First-principles data

crystal & space group & system & method & remark & result \\
\hline
CaGa$_{4}$ & I4/mmm & - & HSE06 & - & DOS near E$_{F}$ (about ±0.2 eV) 0.161 states/eV per atom \\
BaPt$_{2}$Al$_{2}$ & P4/nmm & - & r2SCAN+SOC & - & DOS near E$_{F}$ (about ±0.2 eV) 0.559 states/eV per atom \\
Nb5SiAs2 & I4/mcm & (101) surface, 11.4 Å film & TM & - & DOS near E$_{F}$ (about ±0.2 eV) 0.598 states/eV per atom \\
Sc$_{3}$NiCu$_{2}$ & Cmmm & - & r²SCAN & - & DOS near E$_{F}$ (about ±0.2 eV) 0.656 states/eV per atom \\
IrAl2 & P-62m & (10-10) surface, 12.3 Å film & r²SCAN & - & DOS near E$_{F}$ (about ±0.2 eV) 0.320 states/eV per atom \\
BaPd2Au4 & I4/mmm & - & GGA-PBEsol & - & DOS near E$_{F}$ (about ±0.2 eV) 0.373 states/eV per atom; Hill-averaged shear modulus G$_{H}$ 36.11 GPa; E$_{VRH}$ 98.46 GPa; elastic constant C$_{11}$ 159.6 GPa; elastic constant C$_{12}$ 121.3 GPa; elastic constant C$_{13}$ 80.77 GPa \\
anti-post-perovskite V$_{3}$PN & - & (110) slab, slab thickness = 11.7 Å & HSE06 & - & DOS near E$_{F}$ (about ±0.2 eV) 0.480 states/eV per atom \\
LaGa$_{3}$ & C2/m & (010) slab, slab thickness = 10.6 Å & HSE06 & - & DOS near E$_{F}$ (about ±0.2 eV) 0.304 states/eV per atom \\
L12 TiIr$_{3}$ & Pm-3m & (311) slab, slab thickness = 4.6 Å & HSE06 & - & DOS near E$_{F}$ (about ±0.2 eV) 0.574 states/eV per atom \\
MoPt$_{5}$Cu$_{4}$ & P4/mmm & (110) slab, slab thickness = 3.9 Å & HSE06 & - & DOS near E$_{F}$ (about ±0.2 eV) 0.661 states/eV per atom \\
LaAuGaAl2 & Imm2 & - & GGA-PBEsol & - & DOS near E$_{F}$ (about ±0.2 eV) 0.261 states/eV per atom; Hill-averaged shear modulus G$_{H}$ 47.14 GPa; E$_{VRH}$ 120.8 GPa; Voigt-Reuss-Hill Poisson ratio ν$_{VRH}$ 0.281; polycrystalline longitudinal elastic wave velocity v$_{l}$ 4.537 km s⁻¹; isotropic aggregate V$_{S}$ 2.503 km s⁻¹ \\
Ca2VIr3 & P63/mmc & (10-10) surface, 14.2 Å film & GGA-PBEsol & - & DOS near E$_{F}$ (about ±0.2 eV) 0.692 states/eV per atom \\
Cu$_{4}$Al$_{3}$ & R3m & (11-20) slab, slab thickness = 4.1 Å & r²SCAN & doubtful & DOS near E$_{F}$ (about ±0.2 eV) 0.340 states/eV per atom \\
Pd4In3Al & P4/mmm & (110) surface, 4.4 Å film & HSE06 & doubtful & DOS near E$_{F}$ (about ±0.2 eV) 0.374 states/eV per atom \\
Co$_{2}$AgSn$_{4}$ & R-3m & (10-11) slab, slab thickness = 7.1 Å & r2SCAN+rVV10 & - & DOS near E$_{F}$ (about ±0.2 eV) 0.631 states/eV per atom \\
Mn$_{3}$Fe$_{4}$Co$_{2}$Ni & Pmmm & (110) slab, slab thickness = 4.0 Å & HSE06 & - & DOS near E$_{F}$ (about ±0.2 eV) 0.364 states/eV per atom; spin polarisation near the Fermi level -11.90 %; maximum site-projected spin moment 4.135 μB \\